{"compound": "ordered Ge₀.₄₃₇₅Si₀.₅₆₂₅", "space_group": "Cm", "system": "neutral V_Si (site 3 of 9), 48-atom host supercell, Si-rich regime", "method": "PET-OMat-S (machine-learned potential)", "defect formation energy [eV]": 2.90}
{"compound": "AgI₂Rb", "space_group": "I4̄m2", "system": "neutral V_Rb, relative to the pure elements, supercell of 36 atoms", "method": "HSE", "remark": "doubtful: it includes the strain energy of another functional's geometry", "defect formation energy [eV]": 3.95}
{"compound": "Bi₂Cl₂MgMnS₄", "space_group": "C2/m", "system": "neutral V_S (4-fold site), relative to the pure elements, supercell of 30 atoms", "method": "HSE", "remark": "not the ground state", "defect formation energy [eV]": 2.10}
{"compound": "Au₄Ca₃In₂Zn₂", "space_group": "P3̄m1", "system": "neutral Au_In, relative to the pure elements, supercell of 33 atoms", "method": "SevenNet-0 (machine-learned potential)", "defect formation energy [eV]": 0.20}
{"compound": "P₃Rh₄Sr", "space_group": "P4/mmm", "system": "neutral V_Sr, relative to the pure elements, supercell of 32 atoms", "method": "r²SCAN", "defect formation energy [eV]": 3.26}
{"compound": "Cs3K2AuAs2", "space_group": "R-3m", "system": "neutral Ar interstitial, 32-atom cell, from the pure elements", "method": "HSE", "defect formation energy [eV]": 1.52}
{"compound": "ordered CdS₀.₈Se₀.₂", "space_group": "Cm", "system": "neutral Se_S (site 2 of 4), relative to the pure elements, supercell of 30 atoms", "method": "MACE-MPA-0 (machine-learned potential)", "defect formation energy [eV]": 0.03}
{"compound": "RhZnSn", "space_group": "F-43m", "system": "neutral Rh-on-Zn antisite, 24-atom cell, from the pure elements", "method": "HSE", "remark": "doubtful: it includes the strain energy of another functional's geometry", "defect formation energy [eV]": 0.57}
{"compound": "Al₂N₃Sc", "space_group": "Cm", "system": "neutral Al_Sc (site 2 of 2), relative to the pure elements, supercell of 36 atoms", "method": "GGA-PBEsol", "defect formation energy [eV]": 0.31}
{"compound": "BPtRh₂Sc", "space_group": "P4/mmm", "system": "neutral Rh_Pt, relative to the pure elements, supercell of 30 atoms", "method": "HSE", "remark": "doubtful: it includes the strain energy of another functional's geometry", "defect formation energy [eV]": 0.11}
{"compound": "Cd₄S₃Te₃Zn₂", "space_group": "P1", "system": "neutral V_S (next to 3 Cd and 1 Zn), relative to the pure elements, supercell of 24 atoms", "method": "HSE", "remark": "doubtful: it includes the strain energy of another functional's geometry", "defect formation energy [eV]": 3.16}
{"compound": "BaAg2GeSSe3", "space_group": "P1", "system": "neutral Se-on-S antisite, 32-atom cell, from the pure elements", "method": "HSE", "remark": "doubtful: it includes the strain energy of another functional's geometry", "defect formation energy [eV]": 0.12}
{"compound": "ordered In₀.₃₇₅Ga₀.₃₇₅Al₀.₂₅As", "space_group": "R3m", "system": "neutral In_Ga (site 1 of 3), relative to the pure elements, supercell of 64 atoms", "method": "r²SCAN", "defect formation energy [eV]": 0.12}
{"compound": "CuIr₃La₄", "space_group": "Pmm2", "system": "neutral V_Ir (site 1 of 3), relative to the pure elements, supercell of 32 atoms", "method": "r2SCAN+D3(BJ)-ATM", "remark": "doubtful: it includes the strain energy of another functional's geometry", "defect formation energy [eV]": 1.07}
{"compound": "BiCaPd₃", "space_group": "Imma", "system": "neutral Pd_Bi, relative to the pure elements, supercell of 30 atoms", "method": "r²SCAN", "defect formation energy [eV]": 0.59}
{"compound": "AlBiLa₆", "space_group": "P4/mmm", "system": "neutral V_La (next to 2 Al, 2 Bi and 8 La), relative to the pure elements, supercell of 32 atoms", "method": "HSE", "remark": "doubtful: it includes the strain energy of another functional's geometry", "defect formation energy [eV]": 0.78}